C2H4 adsorbed on bare cubic TaN(100), distorted, coverage 0.65 per nm², intact / vdW-DF2 (remark: the thin slab distorts; the surface is metastable, as it has a lower form) / shortest C-Ta bond length between adsorbate and surface: 2.25 Å